DFT results

Crystal & System & Theory & Si-Si bond length of the newly formed bond in the product [Å] & d_Si-H (new bond, final state) [Å] \\
\hline
H-terminated Si(001)-(2×1) under −1.5% biaxial strain & reaction SiH4(g) + H* → SiH3* + H2(g) (exchange with a surface group; the molecule's Si atom gives one of its own H atoms to the leaving group, and takes the surface's) at a surface Si atom, 2.29 nm² cell & r2SCAN+rVV10 & 2.34 & 1.49 \\
H-covered (0001) surface of 4H-SiC & reaction SiH4(g) + H* → SiH3* + H2(g) (exchange with a surface group; the molecule's Si atom gives one of its own H atoms to the leaving group, and takes the surface's) at a surface Si atom, 0.98 nm² cell & r2SCAN+rVV10 & 2.52 & 1.52 \\